Calculated properties

With r2SCAN on r2SCAN+rVV10 geometries, we obtain for a Hf atom (bonded to 4 N, and to O of the surface) of intact adsorbed Hf(NMe2)4 on hydroxylated monoclinic HfO2(-111), with 2.3 terminal OH, 2.3 bridging OH and 2.3 H2O per nm² (coverage 0.76 per nm²) (remark: at best metastable, as a reacted form is lower; a bond of the surface opens) a ground-state q_Bader(Hf) of 2.39 e, a q_Bader(Hf) with the core hole (hole charge included) of 2.38 e and a change in adsorbate Bader electron population from the ground state to the core-hole state (overestimates electron transfer) of 0.16.